DFT results

Task: estimate the WC result for Mg6NPBi2 [Fm-3m].
Answer: computed direct gap Eg,dir 0.375 eV

Q: What does SCAN give for NbCo2Si2 [No. 139] (+2.4% (100) biaxial strain, out-of-plane dimension fixed)?
A: The density of states within about 0.2 eV of the Fermi energy is 0.464 states/eV per atom.

Task: estimate the HISS result for Cu2InGaS4 [I-4].
Answer: computed direct gap Eg,dir 2.213 eV

Task: estimate the PET-OMAD-S (machine-learned potential) result for AlKS2 [No. 166].
Answer: E_form -1.23 eV/atom

Task: estimate the PBEsol result for ilmenite-type SnCaO3.
Answer: computed direct gap Eg,dir 3.345 eV

Q: What does HSE12s give for Ca2Rh3As [R-3m] (-0.5% biaxial strain in the (0001) plane)?
A: The computed Eg is 0.00 eV.

Q: What does PBEsol give for ordered Hg0.25Mg0.75Te [No. 38] (remark: without LO-TO splitting)?
A: The maximum zone-center phonon frequency (no LO-TO splitting) is 276 cm⁻¹.

Task: estimate the rev-vdW-DF2 result for SnSTe [No. 186] (remark: without LO-TO splitting).
Answer: maximum zone-center phonon frequency (no LO-TO splitting) 250 cm⁻¹

Q: What does MACE-MPA-0 (machine-learned potential) give for Ti3Ta2Ge [No. 166]?
A: The E_form is -0.12 eV/atom.

Q: What does HSE06 give for HgCd3STe3 [No. 6] (at a pressure of 1.5 GPa) (remark: without LO-TO splitting)?
A: The maximum zone-center phonon frequency (no LO-TO splitting) is 256 cm⁻¹.

Q: What does PET-OMAD-S (machine-learned potential) give for HgCu2I4 [No. 111]?
A: The E_form is -0.35 eV/atom.

Q: What does PBEsol give for Mg4RhAu [P4/mmm]?
A: The E_form is -0.40 eV/atom.

Task: estimate the LAK result for SnNi10Sb [No. 12].
Answer: density of states within about 0.4 eV of the Fermi energy 1.292 states/eV per atom

Q: What does PBEsol give for ZrSi5N8 [No. 166]?
A: The elastic constant C13 is 120.0 GPa, the elastic constant C33 is 497.5 GPa, the elastic constant C44 is 171.1 GPa, the Poisson's ratio (Voigt–Reuss–Hill average) is 0.216, the polycrystalline longitudinal elastic wave velocity vl is 10.66 km/s and the polycrystalline transverse sound velocity is 6.415 km/s.

Task: estimate the SevenNet-0 (machine-learned potential) result for Ga3AlN3As [Pm] (-2.4% biaxial strain in the (001) plane) (remark: doubtful: it relaxed to a cell whose proportions differ from the given one's by over 8%).
Answer: energy relative to the unstrained structure -0.548 meV/atom and average in-plane normal stress (+ tensile, − compressive) -0.254 GPa

Task: estimate the r2SCAN result for SnPdNi2 [No. 63].
Answer: density ρ 10.34 g/cm³, mean nearest-neighbor separation 2.623 Å, cell parameter a 5.470 Å, b 9.281 Å, c 4.333 Å and average distance from the Pd site to its 14 nearest neighbors 2.841 Å